Computed values

compound, system, theory, isotropic ¹¹B hyperfine coupling a [MHz], axial ¹¹B hyperfine coupling b (A∥ = a + 2b) [MHz], quadrupole coupling eQVzz/h of ¹¹B [MHz], net spin on the atom (in its Voronoi cell) [electrons]
hexagonal BN, "aluminum-boron pair (Al_B–B_N), at the measured lattice, charge +1, spin 1/2, about Cs symmetry, nucleus: B with 2 B at 1.59 to 1.60 Å, part of the defect and with the most spin", PBEsol on HSE06 geometries, 189, 24.6, -5.91, 0.441